Computed values

Q: What does r²SCAN give for TiSi2 in Fddd (C54 structure, axes b < a < c, in biaxial tension in (100), equal strains in the plane, free along its normal) (remark: past the first instability in r2SCAN)?
A: The volume change (at 10% biaxial strain) is 19.1 %, the volume change (at 12% biaxial strain) is 22.5 %, the volume change (at 14% biaxial strain) is 25.4 % and the volume change (at 16% biaxial strain) is 26.3 %.

Task: estimate the rev-vdW-DF2 on r2SCAN+rVV10 geometries result for one H2 molecule in hydrogenated amorphous silicon carbide (SiC:H) with 42% H (modelled as Si40C44H60) (at one cell's bottleneck, in a ring of 11 Si and 11 C atoms, centred 1.59 Å from the nearest atom of the undisturbed glass, closest contact H to H 1.66 Å) (remark: not checked against measurements; the glass is a bond-switching model).
Answer: barrier to permeation (highest point of the easiest path through the glass, relative to the free gas) 0.82 eV and barrier to diffusion (highest point of the easiest path through the glass, relative to the lowest site) 0.92 eV

Q: What does PBE0-D3(BJ)//ωB97X-D3(BJ) give for the gas-phase dissociative electron attachment e⁻ + IrCp(CO)(PH3) → IrCp(CO)⁻ + PH3 (remark: not checked against measurements)?
A: The thermochemical threshold energy at 0 K is 0.99 eV.

Task: estimate the r²SCAN result for a free-standing 4.1 nm thick (0001) film of Os (osmium) in #194 (19 atomic layers) (remark: a lower magnetic state may have been missed).
Answer: density of states at the Fermi level 0.633 states/(eV atom)

Task: estimate the HSE06-D3(BJ)//r2SCAN+rVV10 result for the reaction O-H* + Ru(tmm)(CO)3 → O-Ru(CO)3(tmm·H)* (Ru(tmm)(CO)3 = tricarbonyl(trimethylenemethane)ruthenium) at a full inhibitor layer of (dimethylamino)trimethylsilane (bound by SiMe3(NMe2) + H* → SiC3H9* + C2H7N; 3.4 per nm²), less one molecule per cell, on amorphous InGaZnO<sub>4</sub> with 6.9 OH per 100 Å² of surface (1.16 nm² cell) (remark: not checked against measurements; from a constrained structure, not a true saddle; one patch of a glass that a learned potential made; the slab has a lower form; the true top may be higher).
Answer: transition-state energy (relative to the separated reactants) 1.39 eV, activation barrier (from the adsorbed state) 2.00 eV and shift of the transition-state energy by the inhibitor (inhibited less uninhibited surface, each at its best site) 1.05 eV

Task: estimate the ωB97M-V/SMD//B3LYP-D4 result for the cleavage of the Ta-N bond by aqueous F⁻ in the TaO(OH)<sub>2</sub>-NHTaO(OH)<sub>2</sub> cluster model of an oxidized Ta nitride surface (3 further explicit waters, etchant at 1 mol/L, a path on which the metal first binds the new group) (remark: this method missed its lab check; the metal has fewer neighbors than in many solids, so may react far more easily than its film; the metal may hold too few waters; ωB97M-V's barriers on metals are below measured ones; forms with a further bridge, which can be much lower, were left out).
Answer: Gibbs energy barrier at 25 °C (largest rise from the reactants or any minimum reached first) 49.6 kJ/mol and log10 of the Eyring rate per bond in s⁻¹ (25 °C, 1 mol/L of etchant) 4.1

Task: estimate the r2SCAN ΔSCF on r2SCAN+rVV10 geometries result for a surface Ti atom (bonded to 5 N, and to S of the adsorbate; 0.1 Å below the adsorbate-free surface's top heavy atom) beside intact adsorbed MeSH on clean TiN(100) surface (coverage 0.86 per nm²) (remark: its lab check passed, but had no case like this; its calibration, in a metal, may not carry over).
Answer: core-level Ti 2p3/2 binding energy (from the Fermi level, calibrated to one measured line) 454.80 eV

Task: estimate the scalar-relativistic PBE0 result for an isolated pair of neutral Se and Ta atoms (lowest electronic state found, relative to the separate atoms) (remark: not checked against measurements).
Answer: interaction energy (0.8 Å apart) 499.0 eV and interaction energy (0.9 Å apart) 306.6 eV

Task: estimate the transition-state theory with Eckart tunneling on PW6B95-D3(BJ)//ωB97X-D3(BJ) result for the gas-phase silylation Ni(tmeda)Cl2 + Si2H6 → Ni(tmeda)(SiH3)Cl + SiH3Cl (tmeda: tetramethylethylenediamine) (remark: not checked against measurements; needs a change of spin, so may be far slower).
Answer: log10 of the rate constant in cm³ molecule⁻¹ s⁻¹ (100 °C, singlet path, high-pressure limit) -29.8, log10 of the rate constant in cm³ molecule⁻¹ s⁻¹ (200 °C, singlet path, high-pressure limit) -26.8, log10 of the rate constant in cm³ molecule⁻¹ s⁻¹ (300 °C, singlet path, high-pressure limit) -24.9 and log10 of the rate constant in cm³ molecule⁻¹ s⁻¹ (400 °C, singlet path, high-pressure limit) -23.5

Task: estimate the HSE06 result for diffusion of oxygen-site sulfur via oxygen vacancies in baddeleyite (zirconia) (path: the lowest for long-range travel within one plane, charge +2) (remark: a rival form or path lies close; not checked against measurements).
Answer: lowest principal value of the saddle's elastic dipole less the ground state's orientation average (positive if it expands the crystal) 0.8 eV, middle principal value of the saddle's elastic dipole less the ground state's orientation average (positive if it expands the crystal) 6.6 eV and highest principal value of the saddle's elastic dipole less the ground state's orientation average (positive if it expands the crystal) 11.9 eV

Q: What does r2SCAN-D4//ωB97X-D3(BJ) give for the gas-phase dissociative electron attachment e⁻ + Hf(MeCp) → Hf + MeCp⁻ (remark: not checked against measurements; an atom's spin-orbit lowering may be too small)?
A: The thermochemical threshold energy at 0 K is 2.69 eV.

Task: estimate the ωB97M-V//ωB97X-D3(BJ) result for the gas-phase dissociation Nb(NtBu)(OH)2⁺ → Nb(NtBu)(OH) + OH⁺ (remark: not checked against measurements; a ground state's spin is unsure).
Answer: dissociation energy at 0 K 11.56 eV